Q: What does r2SCAN on HSE06 geometries give for Zn substituting for Al paired with Ca substituting for Al in AlN (charge -1, spin 1/2, about Cs symmetry, nucleus: N with 3 Al at 1.84 to 1.86 Å and 1 Zn at 1.99 Å, 3.08 Å from the atom with the most spin, mean of 2 alike) (remark: in a test radical the isotropic part was over 25% off the all-electron value)?
A: The isotropic ¹⁴N hyperfine coupling a is 2.64 MHz and the axial ¹⁴N hyperfine coupling b (A∥ = a + 2b) is 2.01 MHz.

Q: What does DD-PBE0 on HSE06 geometries give for H at an interstitial site paired with a vacancy on the B sublattice in c-BN (charge +1, spin 3/2, about C3v symmetry, nucleus: N with 1 H at 1.03 Å and 3 B at 1.56 Å, 2.78 Å from the atom with the most spin) (remark: a state with opposed spins is lower; not HSE06's ground state)?
A: The isotropic ¹⁴N hyperfine coupling a is 1.36 MHz, the axial ¹⁴N hyperfine coupling b (A∥ = a + 2b) is 1.51 MHz, the quadrupole coupling eQVzz/h of ¹⁴N is 1.69 MHz and the net spin on the atom (in its Voronoi cell) is 0.066 electrons.